Computed values

[r2SCAN+rVV10//rev-vdW-DF2] decomposition of Ti(CH3)Cl3* to TiCl3* + CH3* on C54-structured TiSi2(111) with Si termination and a precoverage of 10.3 Cl/nm², periodic surface cell of 1.36 square nanometres (remark: the same calculation in rev-vdW-DF2 missed its lab check on clean surfaces' barriers; the layer has a lower arrangement that the search missed; the surface itself rearranges; counts from the reactant's rearranged layer; may include a further rebuilding of the surface; it binds differently on the clean surface): transition-state destabilization relative to the clean surface, both energies referenced to the gas (positive = less stable) = 1.66 eV
[optB88-vdW//rev-vdW-DF2] surface reaction HCOOH* → CHOH* + O* over Ru(10-15) at a Me-amd coverage of 2.4 per nm², 1.69 nm² cell, Me-amd: N,N'-dimethylacetamidinate (remark: the same calculation in rev-vdW-DF2 missed its lab check on clean surfaces' barriers; the clean surface was searched harder than the layer; the clean surface's cell may differ in width): transition-state destabilization relative to the clean surface, both energies referenced to the gas (positive = less stable) = 0.38 eV
[rev-vdW-DF2] transfer of one hydrogen atom from H2O* to the surface, leaving OH*, on Mo(110) initially covered with 2.3 EtCp groups/nm², periodic surface cell of 1.75 square nanometres (remark: this method missed its lab check on clean surfaces' barriers; the clean surface's cell may differ in width): transition-state destabilization relative to the clean surface, both energies referenced to the gas (positive = less stable) = 0.22 eV
[rev-vdW-DF2] reaction Rh(CH2CHCHCH2)(Cp)* → Rh(Cp)* + CH2CHCHCH2* on Rh(211) precovered with 7.9 O per nm², periodic surface cell of 1.78 square nanometres (remark: this method missed its lab check on clean surfaces' barriers; the surface itself rearranges; the layer rearranges into a higher form than its reference, and a lower one may exist; only an estimate, as no saddle converged; it binds differently on the clean surface): transition-state destabilization relative to the clean surface, both energies referenced to the gas (positive = less stable) = 2.34 eV
[r2SCAN+rVV10//rev-vdW-DF2] Si2H6* → SiH3SiH2* + H* on Co/Si-terminated CoSi(100) with 1.9 EtCp/nm² preadsorbed, periodic surface cell of 1.56 square nanometres (remark: the same calculation in rev-vdW-DF2 missed its lab check on clean surfaces' barriers; the slab's lower magnetic state isn't used; the clean surface's value is doubtful; the clean surface's cell may differ in width): transition-state destabilization relative to the clean surface, both energies referenced to the gas (positive = less stable) = 0.05 eV
[optB88-vdW//rev-vdW-DF2] reaction Ir(CH2CHCHCH2)(Cp)* → Ir(CH2CHCHCH2)* + (Cp)* on Ir(111) precovered with 5.6 CO per nm², periodic surface cell of 1.61 square nanometres (remark: the same calculation in rev-vdW-DF2 missed its lab check on clean surfaces' barriers; the saddle is mainly another motion than the bond's breaking; the clean surface's value is doubtful): transition-state destabilization relative to the clean surface, both energies referenced to the gas (positive = less stable) = 0.17 eV
[optB88-vdW//rev-vdW-DF2] chlorine transfer to the surface (SiCl4* → SiCl3* + Cl*) on tetragonal WSi2(112) with Si termination and an initial Cl adatom density of 8.0 nm⁻², periodic surface cell of 1.24 square nanometres (remark: the same calculation in rev-vdW-DF2 missed its lab check on clean surfaces' barriers; the layer has a lower arrangement that the search missed; the barrier may be too high, as the path starts above the reactants' lowest state; the surface itself rearranges; the layer rearranges into a higher form than its reference, and a lower one may exist; may include a further rebuilding of the surface; the clean surface's value is doubtful; it binds differently on the clean surface): transition-state destabilization relative to the clean surface, both energies referenced to the gas (positive = less stable) = 2.63 eV
[r2SCAN+rVV10//rev-vdW-DF2] the reaction Al(CH3)2Cl* → Al(CH3)Cl* + CH3* on Al/Ni-terminated NiAl(110) precovered with 8.5 CO per nm², 0.94 nm² cell (remark: the same calculation in rev-vdW-DF2 missed its lab check on clean surfaces' barriers; the barrier may be too high, as the path starts above the reactants' lowest state; it binds differently on the clean surface): transition-state destabilization relative to the clean surface, both energies referenced to the gas (positive = less stable) = 1.14 eV
[r2SCAN+rVV10//rev-vdW-DF2] SiH3N(CH3)2_ad → N(CH3)2_ad + SiH3_ad on I-precovered NbSi2(10-12) (Si-term., 5.2 I_ad/nm²), periodic surface cell of 1.53 square nanometres (remark: the same calculation in rev-vdW-DF2 missed its lab check on clean surfaces' barriers; the layer rearranges into a higher form than its reference, and a lower one may exist; it binds differently on the clean surface; further bonds break past the saddle): transition-state destabilization relative to the clean surface, both energies referenced to the gas (positive = less stable) = 2.28 eV
[RPBE//rev-vdW-DF2] the reaction C2H2* → 2 CH* on Si-terminated Mo3Si(110) precovered with 11.8 N per nm², 1.35 nm² cell (remark: the layer has a lower arrangement that the search missed; the surface itself rearranges; the layer rearranges into a lower form than its reference; may include a further rebuilding of the surface): transition-state destabilization relative to the clean surface, both energies referenced to the gas (positive = less stable) = 0.19 eV
[r2SCAN+rVV10//rev-vdW-DF2] reaction Pt(CH3)3(Cp)* → Pt(CH2)(CH3)2(Cp)* + H* on Si-terminated PtSi(011) (axes b < a < c) precovered with 17.7 Pt per nm², periodic surface cell of 1.58 square nanometres (remark: the same calculation in rev-vdW-DF2 missed its lab check on clean surfaces' barriers; the barrier may be far too high, as the path may not begin at the reactant's lowest pose; it binds differently on the clean surface): transition-state destabilization relative to the clean surface, both energies referenced to the gas (positive = less stable) = -1.62 eV
[RPBE//rev-vdW-DF2] reaction H2* + Cl* → HCl* + H* on Al-terminated Al3Ta(110) precovered with 8.6 Cl per nm², periodic surface cell of 1.4 square nanometres (remark: the layer has a lower arrangement that the search missed; the surface itself rearranges; may include a further rebuilding of the surface): transition-state destabilization relative to the clean surface, both energies referenced to the gas (positive = less stable) = 1.62 eV
[optB88-vdW//rev-vdW-DF2] the reaction SiH3CH3* → SiH2CH3* + H* on Si-terminated MnP-type RhSi(011) (axes b < a < c) precovered with 4.4 CH2CHCH2 per nm², 1.58 nm² cell (remark: the same calculation in rev-vdW-DF2 missed its lab check on clean surfaces' barriers; the barrier may be too high, as the path starts above the reactants' lowest state; the saddle is mainly another motion than the bond's breaking; it binds differently on the clean surface): transition-state destabilization relative to the clean surface, both energies referenced to the gas (positive = less stable) = 0.97 eV
[optB88-vdW//rev-vdW-DF2] the reaction NiCl2* + Si* → NiCl* + SiCl* on Ni/Si-terminated NiSi(111) precovered with 2.6 Si per nm², 1.16 nm² cell (remark: the same calculation in rev-vdW-DF2 missed its lab check on clean surfaces' barriers): transition-state destabilization relative to the clean surface, both energies referenced to the gas (positive = less stable) = 1.13 eV
[r2SCAN+rVV10//rev-vdW-DF2] dissociation of adsorbed SiHCl3 into adsorbed SiHCl2 and Cl on Br-covered, Si-terminated tetragonal MoSi2(112) (6.5 Br nm⁻²), periodic surface cell of 1.24 square nanometres (remark: the same calculation in rev-vdW-DF2 missed its lab check on clean surfaces' barriers; the layer has a lower arrangement that the search missed; the barrier may be too high, as the path starts above the reactants' lowest state; the surface itself rearranges; counts from the reactant's rearranged layer; the top may be too high, as its layer is in a higher form than the reactant's; it binds differently on the clean surface): transition-state destabilization relative to the clean surface, both energies referenced to the gas (positive = less stable) = 1.71 eV
[optB88-vdW//rev-vdW-DF2] reaction ScCp2Cl* → Sc(cyclo[CCHCHCHCH])CpCl* + H* on Al/Sc-terminated Al3Sc(111) precovered with 3.4 CH3CH(CH2)CH3 per nm², periodic surface cell of 2.03 square nanometres (remark: the same calculation in rev-vdW-DF2 missed its lab check on clean surfaces' barriers; it binds differently on the clean surface): transition-state destabilization relative to the clean surface, both energies referenced to the gas (positive = less stable) = 1.70 eV
[rev-vdW-DF2] reaction Co(iPr-amd)2* → Co(CH3CH(CH3)NC(CH2)NCH(CH3)CH3)(iPr-amd)* + H* on Si-terminated CoSi2(111) precovered with 4.0 I per nm², 1.49 nm² cell, iPr-amd: N,N'-diisopropylacetamidinate (remark: this method missed its lab check on clean surfaces' barriers; it binds differently on the clean surface): transition-state destabilization relative to the clean surface, both energies referenced to the gas (positive = less stable) = 1.92 eV